Simulation summary

- TbLiTe2 (P3m1, no. 156): DFT (PBE) (remark: 4f levels left out) calculated electronic band gap 1.31 eV
- AuFeKAs2 (I-4m2, no. 119): DFT (PBE) volume 23.2 Å^3/atom
- NiMn3Ta2 (P4/mmm, no. 123): r2SCAN meta-GGA r²SCAN-calculated μ_0M_s 0.63 T
- La4CsSb3Se2 (R3m, no. 160): HSE06 hybrid DFT formation energy from the elements -1.70 eV/atom
- Ba2GeMoO6 (Fm-3m, no. 225): r2SCAN+U ρ_calc 6.99 g/cm^3
- Fe2PbF6 (C2/c, no. 15): PBE+U volume 15.8 Å^3/atom
- FeSr2SbO6 (I4/m, no. 87): r2SCAN+U calculated electronic band gap 2.49 eV
- Mn2LiF6 (C2, no. 5): r2SCAN meta-GGA formation energy from the elements -2.95 eV/atom